| compound | symmetry | functional | shortest U–O distance [Å] | shortest U–F distance [Å] |
|---|---|---|---|---|
| UOF4 (uranium tetrafluoride oxide) | No. 160 | r2SCAN | 1.76 | 1.95 |